As4Ge3(110) slab [#62]
functional: r2SCAN
surface energy: 0.4 J/m²

Mg3OPb(210) slab [#221]
functional: r²SCAN+rVV10
surface energy: 0.8 J/m²

Hf2MgN3(10-1) slab [#12]
functional: r2SCAN
surface energy: 1.5 J/m²

PtO [P42/mmc], (110) surface
functional: r2SCAN
surface energy: 1.4 J/m²